{"compound": "KNaNb2O6", "space_group": "R3m", "system": "+1.2% shear strain between [0001] and [1-100]", "method": "r²SCAN", "remark": "doubtful", "directional harmonic mean hole mass ⟨1/m_h*⟩⁻¹ [m₀]": 1.640}
{"compound": "W2VCrN4", "space_group": "Pmm2, no. 25", "system": "+2% uniaxial strain along [100]", "method": "MACE-MPA-0 (machine-learned potential)", "energy difference ΔE with respect to the unstrained lattice [meV/atom]": 4.887, "uniaxial stress (+ tensile, − compressive) [GPa]": 8.252}
{"compound": "Pt8Ge3Si5", "space_group": "Pm", "system": "+1% biaxial strain in the (001) plane, other dimensions held", "method": "PBE", "mean nearest-neighbor separation [Å]": 2.455, "min. Si–1NN distance [Å]": 2.413, "distance from Si to its farthest first-shell neighbor [Å]": 2.994}
{"compound": "MnRu2Al", "space_group": "I4/mmm", "system": "-2% biaxial strain in the (001) plane", "method": "PET-OMat-S (machine-learned potential)", "average volume per atom [Å³/atom]": 13.0}
{"compound": "CoAgCu2", "space_group": "C2/m, no. 12", "method": "MACE-MPA-0 (machine-learned potential)", "compression modulus [GPa]": 129}
{"compound": "fluorite-type platinum dialuminide", "system": "+2% biaxial strain in the (001) plane", "method": "PBE", "remark": "without LO-TO splitting", "highest-frequency Γ mode without LO–TO splitting [cm⁻¹]": 303}
{"compound": "Ge2Y2O5", "space_group": "P-3m1, no. 164", "method": "rVV10", "remark": "without LO-TO splitting", "highest-frequency Γ mode without LO–TO splitting [cm⁻¹]": 460}
{"compound": "PbSi5C6", "space_group": "P3m1", "method": "PET-OMat-S (machine-learned potential)", "compression modulus [GPa]": 173}